compound, symmetry, functional, result
CaLaMnRuO6, Pc, r2SCAN+U, Bader partial charge averaged over Ca sites 1.61 e; Bader partial charge averaged over La sites 2.16 e; Bader partial charge averaged over Mn sites 1.62 e; Bader partial charge averaged over Ru sites 2.02 e; Bader partial charge averaged over O sites -1.24 e
Al₄La₅Mg₄, I4/m, DFT-r2SCAN, Bader partial charge averaged over La sites 0.99 e; Bader partial charge averaged over Mg sites 1.15 e; Bader partial charge averaged over Al sites -2.39 e
Ti₂WZn, P4/mmm, DFT-r2SCAN, Bader partial charge averaged over Ti sites 1.16 e; Bader partial charge averaged over W sites -1.40 e; Bader partial charge averaged over Zn sites -0.92 e
Ba2Mg3In, R-3m, DFT-r2SCAN, Bader partial charge averaged over Ba sites 0.97 e; Bader partial charge averaged over Mg sites -0.01 e; Bader partial charge averaged over In sites -1.93 e
Br₆Cs₂RbTl₃, C2/m, r2SCAN+rVV10, Bader partial charge averaged over Cs sites 0.83 e; Bader partial charge averaged over Rb sites 0.84 e; Bader partial charge averaged over Tl sites 0.68 e; Bader partial charge averaged over Br sites -0.75 e
pakhomovskyite (Co₃(PO₄)₂·8H₂O), -, r2SCAN+U+rVV10, Bader partial charge averaged over Co sites 1.46 e; Bader partial charge averaged over H sites 0.64 e; Bader partial charge averaged over P sites 3.86 e; Bader partial charge averaged over O sites -1.39 e
Co₃Ge, Pm3̄m, DFT-r2SCAN, Bader partial charge averaged over Co sites 0.04 e; Bader partial charge averaged over Ge sites -0.11 e
Ta6TeSe2, C2/m, r2SCAN+rVV10, Bader partial charge averaged over Ta sites 0.44 e; Bader partial charge averaged over Te sites -0.69 e; Bader partial charge averaged over Se sites -0.99 e
CuHPO₃·2H₂O, P2₁/c, r2SCAN+rVV10, Bader partial charge averaged over Cu sites 1.31 e; Bader partial charge averaged over H sites 0.39 e; Bader partial charge averaged over P sites 3.66 e; Bader partial charge averaged over O sites -1.39 e
NbPt₆Rh₅, Immm, DFT-r2SCAN, Bader partial charge averaged over Nb sites 1.68 e; Bader partial charge averaged over Rh sites 0.08 e; Bader partial charge averaged over Pt sites -0.35 e
C13H8BBr9N6Pd, P-1, r2SCAN+rVV10, Bader partial charge averaged over Pd sites 0.58 e; Bader partial charge averaged over B sites 2.18 e; Bader partial charge averaged over C sites 0.20 e; Bader partial charge averaged over N sites -0.88 e; Bader partial charge averaged over H sites -0.03 e; Bader partial charge averaged over Br sites 0.01 e
HgI₆Na₂Pt, P1, r2SCAN+rVV10, Bader partial charge averaged over Na sites 0.87 e; Bader partial charge averaged over Hg sites 0.41 e; Bader partial charge averaged over Pt sites 0.00 e; Bader partial charge averaged over I sites -0.36 e
C₂Hf₄InTl, P6̄m2, DFT-r2SCAN, Bader partial charge averaged over Hf sites 1.64 e; Bader partial charge averaged over Tl sites -1.00 e; Bader partial charge averaged over In sites -0.93 e; Bader partial charge averaged over C sites -2.32 e
Al₄LaNb₂, I4/mmm, DFT-r2SCAN, Bader partial charge averaged over La sites 1.24 e; Bader partial charge averaged over Nb sites 0.09 e; Bader partial charge averaged over Al sites -0.36 e
At₂Br, C2, r2SCAN+rVV10, Bader partial charge averaged over At sites 0.18 e; Bader partial charge averaged over Br sites -0.36 e
BiCaGaO₅, C2/c, DFT-r2SCAN, Bader partial charge averaged over Ca sites 1.66 e; Bader partial charge averaged over Bi sites 2.67 e; Bader partial charge averaged over Ga sites 1.93 e; Bader partial charge averaged over O sites -1.25 e
Ag₄GdY₃, P4/mmm, DFT-r2SCAN, Bader partial charge averaged over Gd sites 1.39 e; Bader partial charge averaged over Y sites 1.59 e; Bader partial charge averaged over Ag sites -1.54 e
Na₈O₁₄Ti₅, P1̄, DFT-r2SCAN, Bader partial charge averaged over Na sites 0.87 e; Bader partial charge averaged over Ti sites 2.27 e; Bader partial charge averaged over O sites -1.31 e
tolovkite (IrSSb), P2₁3, DFT-r2SCAN, Bader partial charge averaged over Ir sites -0.24 e; Bader partial charge averaged over Sb sites 0.87 e; Bader partial charge averaged over S sites -0.63 e
C₂₆H₃₆NiO₄P₂, P1̄, r2SCAN+rVV10, Bader partial charge averaged over Ni sites 1.14 e; Bader partial charge averaged over H sites 0.04 e; Bader partial charge averaged over C sites -0.05 e; Bader partial charge averaged over P sites 1.80 e; Bader partial charge averaged over O sites -1.22 e
AlNi₂Zn, Fm3̄m, DFT-r2SCAN, Bader partial charge averaged over Ni sites -0.99 e; Bader partial charge averaged over Zn sites 0.17 e; Bader partial charge averaged over Al sites 1.82 e
Ag₂AuMg₂Sc₂Zn, P4̄m2, DFT-r2SCAN, Bader partial charge averaged over Sc sites 1.55 e; Bader partial charge averaged over Mg sites 1.55 e; Bader partial charge averaged over Ag sites -1.44 e; Bader partial charge averaged over Au sites -1.97 e; Bader partial charge averaged over Zn sites -1.33 e
BiCs₂Pb, Pbcm, r2SCAN+rVV10, Bader partial charge averaged over Cs sites 0.66 e; Bader partial charge averaged over Pb sites -0.29 e; Bader partial charge averaged over Bi sites -1.03 e
Pd5Cu4Al, P4/mmm, DFT-r2SCAN, Bader partial charge averaged over Pd sites -0.58 e; Bader partial charge averaged over Cu sites 0.23 e; Bader partial charge averaged over Al sites 1.99 e